Task: estimate the HSE06 on r²SCAN geometries result for Si (Fd-3m) doped with 1.56 at.% substitutional As (7.7×10²⁰ cm⁻³) (periodically doped with neutral impurities, r2SCAN cell parameters from before doping, excluding SOC) (remark: not checked against measurements).
Answer: Fermi level position above the conduction band edge of the undoped host in the rigid-band approximation (RBA) at the same electron count 0.243 eV and rigid-band density of states at the Fermi level of the undoped host at the same electron concentration 5.8e+21 per eV per cm³